First-principles data

Formula & Symmetry & System & Theory & Remark & Result \\
\hline
MoSi$_2$ & I4/mmm, #139 & decohesion at a (001) layer of nickel atoms substituting for molybdenum, C11b structure, 2.44 Ni per nm² or 1 per 4 primitive cells of the plane, neutral cell, cut between atomic planes 1.33 Å apart, with Si outermost on both sides, with Ni in the crystal before cleaving & r²SCAN & - & QTAIM atomic charge q(Ni) -0.19 e; shortest nickel-silicon distance 2.571 Å; elongation along the sheet normal -0.04 Å \\
extra Ni atom in amorphous sp²-bonded BN & - & charge +2, mean over cells' lowest sites & r²SCAN & the glass is a bond-switching model & electrons lost by Ni according to Bader charge analysis 1.01 e; total spin magnetic moment 1.3 μB \\